formula & symmetry & system & functional & remark & result \\
\hline
LaRh$_6$In$_5$ & #65 & neutral vacant Rh site (13-fold site), periodic cell with 36 atoms & HISS & - & density of states N(E) averaged over approximately E$_F$ ± 0.4 eV 0.283 states/eV per atom \\
La$_2$NiIn$_{10}$ & #139 & neutral vacant La site, periodic cell with 26 atoms & optPBE-vdW & doubtful & density of states N(E) averaged over approximately E$_F$ ± 0.4 eV 0.374 states/eV per atom \\
Mo$_6$CoAg & #200 & neutral Ag antisite on the Co site, periodic cell with 32 atoms & r2SCAN & - & density of states N(E) averaged over approximately E$_F$ ± 0.4 eV 0.830 states/eV per atom; near-E$_F$ spin polarization -13.30 % \\
Cr5Ir & P4/mmm & Ni substituting for Ir, 1 in 4 & r2SCAN & doubtful & density of states N(E) averaged over approximately E$_F$ ± 0.4 eV 0.546 states/eV per atom; near-E$_F$ spin polarization 70.34 %; total spin moment m$_s$ of the cell 13.16 μB; maximum spin magnetic moment on a single atom 2.688 μB \\
RuFeCoGa & #216 & Al substitutional on Co, 1 out of 8 & r2SCAN & - & density of states N(E) averaged over approximately E$_F$ ± 0.4 eV 0.422 states/eV per atom; near-E$_F$ spin polarization -11.30 %; total spin moment m$_s$ of the cell 36.47 μB; maximum spin magnetic moment on a single atom 3.071 μB \\
Y$_5$Ag & #123 & Ta substitutional on Y (site 1 of 3), 1 out of 20 & r2SCAN & - & density of states N(E) averaged over approximately E$_F$ ± 0.4 eV 1.296 states/eV per atom \\
WAl$_5$ & #182 & Mo substitutional on Al (site 3 of 3), 1 out of 30 & PBEsol & - & density of states N(E) averaged over approximately E$_F$ ± 0.4 eV 0.292 states/eV per atom \\
rocksalt TiC & - & Si substitutional on C, 1 out of 27 & HSE06 & - & density of states N(E) averaged over approximately E$_F$ ± 0.4 eV 0.106 states/eV per atom \\
Mg$_4$PdZn$_2$ & #166 & In substitutional on Mg (7-fold site), 1 out of 16 & MS-B86bl & - & density of states N(E) averaged over approximately E$_F$ ± 0.4 eV 0.325 states/eV per atom \\
Ca2IrB & R3m & neutral Ca vacancy (site 2 of 2), 28-atom cell & vdW-DF & - & density of states N(E) averaged over approximately E$_F$ ± 0.4 eV 0.579 states/eV per atom \\
Ru5Pt4 & I4/mmm & Au substituting for Pt, 1 in 12 & r²SCAN+rVV10 & - & density of states N(E) averaged over approximately E$_F$ ± 0.4 eV 0.940 states/eV per atom \\
A15 V$_3$Ge & - & Rh substitutional on vanadium, 1 out of 24 & r²SCAN-L & - & density of states N(E) averaged over approximately E$_F$ ± 0.4 eV 1.092 states/eV per atom \\
La$_2$Au$_3$AgAl$_4$ & #115 & neutral vacant La site, periodic cell with 30 atoms & SOGGA & - & density of states N(E) averaged over approximately E$_F$ ± 0.4 eV 0.544 states/eV per atom \\
AlB2-type NbB$_2$ & #191 & As substitutional on Nb, 1 out of 8 & PBEsol & - & density of states N(E) averaged over approximately E$_F$ ± 0.4 eV 0.320 states/eV per atom \\
MnCo$_2$Sn & #225 & Cr substitutional on Sn, 1 out of 8 & BEEF-vdW & - & density of states N(E) averaged over approximately E$_F$ ± 0.4 eV 0.484 states/eV per atom; near-E$_F$ spin polarization 58.37 %; total spin moment m$_s$ of the cell 42 μB; maximum spin magnetic moment on a single atom 3.368 μB \\
Ru3Co4Cu & Cm & - & PBEsol & - & density of states N(E) averaged over approximately E$_F$ ± 0.4 eV 1.149 states/eV per atom; near-E$_F$ spin polarization -14.96 %; maximum spin magnetic moment on a single atom 1.556 μB \\